{"formula": "calcium bismuth fluoride CaBiF6", "sg": "C2/m", "xc": "r²SCAN+rVV10", "electron affinity of the monolayer [eV]": 7.42, "single-layer total magnetization [μB per formula unit]": 1, "out-of-plane distance between a layer's outermost nuclei [angstrom]": 2.70, "bulk layer spacing d [angstrom]": 4.10, "distance of closest approach between atoms of different layers [angstrom]": 2.76}
{"formula": "Sr2MgTeO6", "sg": "C2/m", "case": "F on O's site, site 8j at 0.02 0.26 0.28", "xc": "r²SCAN with HSE06 band edges", "remark": "further charges may be stable", "(+1/−1) transition level above the valence band [eV]": 3.61, "(+1/−1) transition level below the conduction band [eV]": 0.97}
{"formula": "scandium selenide Sc3Se", "sg": "Cmcm", "case": "(001)-oriented surface, top layer ScSe, then Sc", "xc": "DFT-r2SCAN", "work function [eV]": 2.92}
{"formula": "LaPS", "sg": "Pnma", "case": "nitrogen atom occupying a sulfur lattice site, site 4c at 0.49 0.25 0.68, in the growth that favours it most", "xc": "r²SCAN with HSE06 band edges", "remark": "further charges may be stable", "formation energy with the Fermi level at midgap [eV]": 2.29}
{"formula": "zinc beryllium oxide Zn3BeO4", "sg": "Pmn21", "case": "(100)-oriented surface, top layer O, then 2 Zn, from the bulk band edges", "xc": "DFT-r2SCAN", "conduction band minimum below the vacuum level [eV]": 3.93}
{"formula": "La2NBr2F", "sg": "Ibam", "case": "vacant nitrogen site, in the growth that favours it most", "xc": "r²SCAN with HSE06 band edges", "remark": "further charges may be stable", "formation energy with the Fermi level at midgap [eV]": -1.80}
{"formula": "V(CN2)F", "sg": "Cmcm", "xc": "DFT-HSE06", "calculated 1L band gap [eV]": 2.65}
{"formula": "FeSi4As4", "sg": "P1", "case": "vacant silicon site, site 1a at 0.24 0.35 0.44", "xc": "r²SCAN with HSE06 band edges", "remark": "further charges may be stable", "(−2/−3) triple acceptor level above the valence band [eV]": 1.52, "(−2/−3) triple acceptor level below the conduction band [eV]": 0.23}
{"formula": "double perovskite Ba2MgMoO6", "case": "antisite magnesium on the barium sublattice", "xc": "DD-RSH-CAM", "(0/−1) acceptor level above the valence band [eV]": 3.95, "(0/−1) acceptor level below the conduction band [eV]": 0.54}
{"formula": "ScPtAl", "sg": "Pnma", "case": "(100) surface, ending in Sc over Al", "xc": "DFT-r2SCAN", "work function [eV]": 3.01}
{"formula": "delafossite AgAlO2", "sg": "R-3m", "case": "Mg on Al's site, in equilibrium with the phases into which the crystal would decompose", "xc": "r²SCAN with HSE06 band edges", "E_form at the VBM (q = 0) [eV]": 1.83, "E_form at the VBM (q = -1) [eV]": 1.98}
{"formula": "half-Heusler YPtSb", "case": "vacant antimony site, in the growth that favours it most", "xc": "r²SCAN with HSE06 band edges", "remark": "further charges may be stable", "formation energy with the Fermi level at midgap [eV]": 2.88}
{"formula": "ordered TiGe0.5Si0.5", "sg": "Amm2", "case": "(100)-oriented surface, top layer TiSi, then TiGe", "xc": "DFT-r2SCAN", "work function [eV]": 3.96}
{"formula": "dysprosium chloride DyCl3", "sg": "Cmcm", "case": "(010)-oriented surface, top layer Cl, then 2 Cl, from the bulk band edges", "xc": "DFT-HSE06", "remark": "4f levels left out", "VBM depth below vacuum [eV]": 8.40}
{"formula": "magnesium vanadium oxide Mg2V2O7", "sg": "C2/c", "case": "(001)-oriented surface, top layer Mg, then O", "xc": "DFT-r2SCAN", "E − E_VBM of occupied surface states [eV]": 0.10, "directionally averaged tensile surface stress [N/m]": -2.1}
{"formula": "gallium aluminum oxide GaAlO3", "sg": "R32", "case": "(01-12)-oriented surface, top layer 2 O, then GaAl, from the bulk band edges", "xc": "DFT-HSE06", "conduction band minimum below the vacuum level [eV]": 1.90}
{"formula": "PdSeO3", "sg": "C2/m", "case": "interstitial O, in equilibrium with the phases into which the crystal would decompose", "xc": "r²SCAN+rVV10 with HSE06 band edges", "remark": "further charges may be stable", "E_form at the VBM (q = +1) [eV]": 1.52, "E_form at the VBM (q = 0) [eV]": 2.19, "E_form at the VBM (q = -1) [eV]": 4.28}
{"formula": "SrRuO3", "sg": "C2221", "case": "(001) surface, ending in half a plane of SrO over O and Ru", "xc": "DFT-r2SCAN", "sphere-integrated magnetic moment of the topmost ruthenium atoms [μB]": 1.14}
{"formula": "Ba3Sb2S7", "sg": "C2/c", "case": "vacant antimony site, site 8f at 0.23 0.03 0.99, in the growth that favours it most", "xc": "r²SCAN+rVV10 with HSE06 band edges", "remark": "further charges may be stable", "formation energy with the Fermi level at midgap [eV]": 1.37}
{"formula": "hafnium niobium phosphide HfNbP", "sg": "Pnma", "xc": "DFT-r2SCAN", "calculated Eg (with SOC) [eV]": 0.00}
{"formula": "ordered BeSn0.5Ge0.5As2", "sg": "I-4", "case": "iron atom occupying a tin lattice site, in the growth that favours it most", "xc": "r²SCAN with HSE06 band edges", "remark": "further charges may be stable", "formation energy with the Fermi level at midgap [eV]": 0.88}
{"formula": "Bi2InCrO6", "sg": "P21/c", "case": "(10-1) surface, ending in O over O, from the bulk band edges", "xc": "DFT-HSE06", "conduction band minimum below the vacuum level [eV]": 2.73}
{"formula": "BaSeO3", "sg": "P21/m", "case": "(10-1)-oriented surface, top layer Se, then 2 O, from the bulk band edges", "xc": "DFT-r2SCAN", "VBM depth below vacuum [eV]": 6.04}
{"formula": "α-GaN", "case": "pair made of a manganese atom occupying a gallium lattice site and a lithium atom occupying a gallium lattice site", "xc": "DFT-HSE06", "remark": "another spin is within 0.1 eV", "total spin moment for q = +1 [μB]": 1}
{"formula": "copper tungsten oxide CuWO4", "sg": "P-1", "case": "(001)-oriented surface, top layer O, then Cu", "xc": "DFT-r2SCAN", "specific surface energy [J/m²]": 0.49}
{"formula": "η-Cu2In", "case": "(21-30)-oriented surface, top layer half a plane of Cu, then CuIn", "xc": "DFT-r2SCAN", "surface relaxation Δz of the outer Cu atoms (relative to the slab center, outward positive) [angstrom]": -0.44}
{"formula": "MgSi2B12", "sg": "Pnma", "case": "gallium atom occupying a silicon lattice site, site 4c at 0.08 0.25 0.87, in the growth that favours it most", "xc": "r²SCAN with HSE06 band edges", "formation energy with the Fermi level at midgap [eV]": 1.34}
{"formula": "CrOF", "sg": "Pmmn", "xc": "r²SCAN+U+rVV10", "calculated 1L band gap [eV]": 2.47}
{"formula": "calcium gallium arsenide CaGa2As2", "sg": "P63/mmc", "case": "interstitial hydrogen atom", "xc": "DFT-HSE06", "(0/−1) acceptor level above the valence band [eV]": 0.00, "(0/−1) acceptor level below the conduction band [eV]": 0.48}
{"formula": "ordered Cd0.2Zn0.8Te0.8Se0.2", "sg": "Imm2", "case": "nitrogen atom occupying a tellurium lattice site, site 4d at 0 0.3 0.28", "xc": "DD-RSH-CAM", "(0/−1) acceptor level above the valence band [eV]": 0.04, "(0/−1) acceptor level below the conduction band [eV]": 2.44}
{"formula": "BaSr3S4", "sg": "P4/mmm", "case": "(110) surface, ending in BaSr3S4 over BaSr3S4", "xc": "r²SCAN+rVV10", "E − E_VBM of occupied surface states [eV]": 0.18, "directionally averaged tensile surface stress [N/m]": 0.9}
{"formula": "Y4GeTe4", "sg": "C2/m", "case": "germanium interstitial", "xc": "DFT-HSE06", "remark": "further charges may be stable", "(+2/+1) double donor level above the valence band [eV]": 0.14, "(+2/+1) double donor level below the conduction band [eV]": 0.03, "(+1/0) donor level above the valence band [eV]": 0.17, "(+1/0) donor level below the conduction band [eV]": 0.00}